DFT results

| Crystal | Symmetry | Method | Lowest zone-centre optic mode frequency (negative when imaginary) [cm^-1] |
|---|---|---|---|
| Ca4Mn4P4CN3 | I4mm | SevenNet-l3i5 (machine-learned potential) | 71.25 |
| RuW4Nb2Ta | R-3m, no. 166 | HSE06 | 125.6 |
| Rh4MnHf5 | P4/mmm, no. 123 | PBEsol | 38.08 |
| GaK3H2F4 | C2/m, no. 12 | PET-MAD-S 1.6 (machine-learned potential) | 40.99 |